Simulation summary

## rutile titania(1 1 0) slab, 9.8 Å slab
HSE06 hybrid DFT results
theoretical direct band gap: 2.821 eV
expt.: bulk TiO2 (rutile, P42/mnm): smallest direct gap = 3.2 eV

## PtNi$_{2}$Ga(1 0 0) slab (I$\bar{4}$m2, #119), 3.7 Å slab
DFT (PBEsol) results
surface energy γ: 2.13 J/m^2

## PdNiGeSi (Pmc2$_{1}$, #26)
DFT (PBEsol) results
mean density of states in a window of roughly ±0.2 eV centred on E$_{F}$: 0.251 states/eV per atom

## Ag$_{8}$Al(1 0 0) slab (I4/mmm, #139), 12.8 Å slab
AM05 results
theoretical energy gap: 0.00 eV

## Y$_{2}$PdGe$_{2}$ (P4/mbm, #127), neutral point defect Pd$_\text{Y}$, 30-atom supercell, referenced to the pure elements
SevenNet-0 (machine-learned potential) results
E$_{form}$: 1.69 eV

## Ag2HgSiSe4 (I-42m), (100) surface, 8.8 Å film
r2SCAN meta-GGA results
IP: 5.78 eV

## AlTiSiN(10$\bar{1}$0) slab (P6$_{3}$mc, #186), 7.4 Å slab
DFT-LDA results
remark: doubtful: a label or description may not fit the structure that was computed
workfunction: 3.82 eV

## K2HfTaO6 (Fm-3m), neutral N interstitial, 40-atom cell, from the pure elements
DFT (PBEsol) results
E$_{form}$: 0.78 eV

## Al4 Ga1 In1 Sb6 (No. 6), neutral In-site vacancy, 48-atom supercell, elemental reference states
r²SCAN+rVV10 results
remark: doubtful
E$_{form}$: 2.49 eV

## V7Al (R-3m), Tl substituting for Al, 1 in 4
HSE06 hybrid DFT results
mean density of states in a window of roughly ±0.4 eV centred on E$_{F}$: 0.784 states/eV per atom

## MgZn4Se4Te (Imm2)
SG4 results
theoretical direct band gap: 1.054 eV

## Mo$_{2}$VO$_{6}$(0 0 1) slab (P4$_{2}$/mnm, #136), 8.3 Å slab
r2SCAN meta-GGA results
remark: doubtful: the cell's symmetry or starting geometry may have kept it from a lower structure
magnetic moment: 0.11 μB/atom

## SnSTe (Imma, #74)
SCAN+rVV10 results
remark: doubtful: it includes the strain energy of another functional's geometry
formation enthalpy: -0.25 eV/atom

## Ca$_{5}$Bi$_{3}$O$_{12}$ (P$\bar{6}$2m, #189), neutral point defect V$_\text{Ca}$ (9-fold site), supercell of 40 atoms
HSE06 hybrid DFT results
mean density of states in a window of roughly ±0.4 eV centred on E$_{F}$: 0.000 states/eV per atom

## NiBi$_{3}$(0 1 0) slab (Pnma, #62), 4.1 Å slab
r2SCAN meta-GGA results
mean density of states in a window of roughly ±0.2 eV centred on E$_{F}$: 0.479 states/eV per atom

## CaScSe2 (P4/nmm), (100) surface, 4.0 Å film
vdW-DF3-opt2 results
theoretical energy gap: 0.00 eV

## Rb2OsO2F4 (C2/m), neutral F vacancy, 36-atom cell
DFT (PBEsol) results
net magnetic moment of the simulation cell (spin only): 0.999 Bohr magnetons
maximum site-projected spin moment: 0.290 Bohr magnetons

## WPd$_{5}$Cu$_{4}$ (P4/mmm, #123), neutral point defect W$_\text{Cu}$ (site 1 of 2), 40-atom supercell, referenced to the pure elements
SevenNet-l3i5 (machine-learned potential) results
E$_{form}$: 0.73 eV

## IrPtSi(1 1 0) slab (F$\bar{4}$3m, #216), 6.0 Å slab
HSE06 hybrid DFT results
theoretical energy gap: 0.00 eV

## Sr$_{2}$Bi$_{2}$O$_{2}$Se$_{3}$(0 1 0) slab (C2/m, #12), 8.1 Å slab
HSE06 hybrid DFT results
electron affinity (EA): 2.64 eV

## CoIn6 (P4/mmm), neutral In vacancy (site 2 of 3), 28-atom cell
BEEF-vdW results
mean density of states in a window of roughly ±0.4 eV centred on E$_{F}$: 0.623 states/eV per atom

## Li$_{2}$MnSnSe$_{4}$ (I$\bar{4}$, #82), point defect Sb$_\text{Mn}$, 1 in every 4 substituted
CAM-B3LYP results
remark: doubtful: the k-mesh, or the interpolation on it, may be too coarse
net magnetic moment of the simulation cell (spin only): 4 Bohr magnetons

## Fe$_{3}$Pt$_{4}$Cu (P4/mmm, #123)
PBEsol+DMFT results
long-time d-shell moment in the paramagnet (maximum over sites): 2.589 Bohr magnetons
largest instantaneous d-shell moment m$_{inst}$: 2.822 Bohr magnetons

## hafnium monoboride(0 0 1) slab (Cmcm, #63), 11.2 Å slab
r²SCAN+SOC results
workfunction: 3.27 eV

## stannite Cu$_{2}$CdSnTe$_{4}$, point defect Sr$_\text{Cd}$, 1 in every 4 substituted
HSE06 hybrid DFT results
remark: doubtful: the k-mesh, or the interpolation on it, may be too coarse
unit-cell edge length a: 6.397 angstrom
cell length c: 12.26 angstrom

## Ca2ScRh7P3 (I-4m2), neutral Ca vacancy, 26-atom cell, from the pure elements
DFT (PBEsol) results
E$_{form}$: 4.07 eV

## PdAu$_{4}$Al (Amm2, #38)
EAM (force field) results
compression modulus: 149 GPa

## SrMg$_{2}$SnSi(1 0 0) slab (I4mm, #107), 6.9 Å slab
r2SCAN meta-GGA results
workfunction: 3.73 eV

## CuPt$_{3}$Co$_{4}$O$_{8}$ (R$\bar{3}$m, #166)
DFT (PBEsol) results
mixing energy relative to PtCoO$_{2}$ and CuCoO$_{2}$ in the R$\bar{3}$m structure: 10.03 meV per atom

## Ba$_{3}$PtAs$_{4}$ (Immm, #71), neutral point defect He$_\text{i}$, 40-atom supercell, referenced to the pure elements
r2SCAN meta-GGA results
E$_{form}$: 0.32 eV

## BaAg$_{2}$Al$_{2}$(1 0 0) slab (P4/nmm, #129), 9.2 Å slab
WC results
remark: doubtful: it includes the strain energy of another functional's geometry
surface energy γ: 0.92 J/m^2

## LaGa3Al (I4mm), (100) surface, 6.7 Å film
r²SCAN+SOC results
workfunction: 4.03 eV